Calculations on the (11-20) face of Al$_{3}$Ga$_{2}$P$_{5}$ (space group R3m) (7.7 Å film) with TPSS (remark: doubtful: it includes the strain energy of another functional's geometry) yield a surface energy γ of 0.84 J/m².